compound & symmetry & functional & result & measured \\
\hline
Zn16SbS15 & I-43m & DFT (r2SCAN) & mass per unit volume 4.26 g/cc; decomposition energy ΔE$_d$ (compound minus competing phases) 55 meV atom⁻¹; crystal binding energy relative to isolated atoms 3.07 eV per atom; DOS at the Fermi level 0.24 per eV per atom & - \\
Zn16AsS15 & I-43m & hybrid DFT (HSE06) & mass per unit volume 4.13 g/cc & - \\
fcc Cu & - & DFT (r2SCAN) & mass per unit volume 9.22 g/cc; decomposition energy ΔE$_d$ (compound minus competing phases) 0 meV atom⁻¹; crystal binding energy relative to isolated atoms 3.89 eV per atom; DOS at the Fermi level 0.28 per eV per atom & density 8.94 g/cm³ (ccp, 293 K), cohesive energy 3.51 eV per atom (0 K) \\
rock-salt CaS & - & DFT (r2SCAN) & mass per unit volume 2.59 g/cc; decomposition energy ΔE$_d$ (compound minus competing phases) -399 meV atom⁻¹; crystal binding energy relative to isolated atoms 4.98 eV per atom & density 2.59 g/cm³ (cubic, 298 K), cohesive energy 4.85 eV per atom (rock-salt) \\
Zr$_2$Ir$_2$Zn & Immm, no. 71 & DFT (r2SCAN) & mass per unit volume 11.74 g/cc; decomposition energy ΔE$_d$ (compound minus competing phases) 81 meV atom⁻¹; crystal binding energy relative to isolated atoms 6.21 eV per atom; DOS at the Fermi level 0.84 per eV per atom & - \\
Ba2CuO2Br & R-3m & r²SCAN+rVV10 & mass per unit volume 4.85 g/cc; decomposition energy ΔE$_d$ (compound minus competing phases) -6 meV atom⁻¹; crystal binding energy relative to isolated atoms 4.90 eV per atom & - \\
Na$_7$LiLu$_8$S$_{16}$ & R-3m, no. 166 & hybrid DFT (HSE06) & mass per unit volume 5.00 g/cc; decomposition energy ΔE$_d$ (compound minus competing phases) 4 meV atom⁻¹ & - \\
LaOs$_2$B$_2$ & Fddd, no. 70 & r²SCAN+rVV10 & mass per unit volume 11.77 g/cc; decomposition energy ΔE$_d$ (compound minus competing phases) -62 meV atom⁻¹; crystal binding energy relative to isolated atoms 7.30 eV per atom; DOS at the Fermi level 0.31 per eV per atom & - \\
Ga$_{27}$BiAs$_{26}$ & F-43m, no. 216 & DFT (PBEsol) & mass per unit volume 5.41 g/cc & - \\
diamond cubic Si & - & DFT (r2SCAN) & mass per unit volume 2.31 g/cc; decomposition energy ΔE$_d$ (compound minus competing phases) 0 meV atom⁻¹; crystal binding energy relative to isolated atoms 4.67 eV per atom & density 2.3 g/cm³ (bulk), cohesive energy 4.63 eV per atom (experimental) \\
BaAlGeH & P3m1, no. 156 & r²SCAN+rVV10 & mass per unit volume 4.65 g/cc; decomposition energy ΔE$_d$ (compound minus competing phases) -94 meV atom⁻¹; crystal binding energy relative to isolated atoms 3.75 eV per atom & - \\
Ta$_2$OsB$_2$ & P4/mnc, no. 128 & r²SCAN+rVV10 & mass per unit volume 16.16 g/cc; decomposition energy ΔE$_d$ (compound minus competing phases) 10 meV atom⁻¹; crystal binding energy relative to isolated atoms 8.30 eV per atom; DOS at the Fermi level 0.38 per eV per atom & - \\
YTa$_3$O$_9$ & Pmc2$_1$, no. 26 & DFT (r2SCAN) & mass per unit volume 7.52 g/cc; decomposition energy ΔE$_d$ (compound minus competing phases) 22 meV atom⁻¹; crystal binding energy relative to isolated atoms 7.38 eV per atom & - \\
Zn16SeS15 & I-43m & DFT (r2SCAN) & mass per unit volume 4.22 g/cc; decomposition energy ΔE$_d$ (compound minus competing phases) 2 meV atom⁻¹; crystal binding energy relative to isolated atoms 3.17 eV per atom & - \\
Tl2WO4 & P-3m1 & DFT (r2SCAN) & mass per unit volume 7.79 g/cc; decomposition energy ΔE$_d$ (compound minus competing phases) 10 meV atom⁻¹; crystal binding energy relative to isolated atoms 5.11 eV per atom & Tl2WO4 (hexagonal): density 7.854 g/cm³ \\
Ca$_2$MgIr$_2$ & Immm, no. 71 & DFT (r2SCAN) & mass per unit volume 7.57 g/cc; decomposition energy ΔE$_d$ (compound minus competing phases) 15 meV atom⁻¹; crystal binding energy relative to isolated atoms 4.45 eV per atom; DOS at the Fermi level 0.51 per eV per atom & - \\